Compound, Symmetry, System, Method, Result
Hf3Ge, P4_2/n, He in an interstitial position (He_i), r2SCAN meta-GGA, single-atom helium binding energy in the host -2.18 eV; volume occupied by a single inserted He atom 5.7 Å^3; change in total magnetic moment of the cell on adding one He atom 0.00 Bohr magnetons
TiV2C2, R-3m, "(0001) surface, sites: 2", "RPA, on RPBE's structures", RPA adsorption energy of CO -2.06 eV